{"formula": "Ru3Ag", "sg": "P4/mmm, #123", "xc": "r2SCAN meta-GGA", "min. optical phonon freq. at Γ (imag. as negative) [cm⁻¹]": 106.6}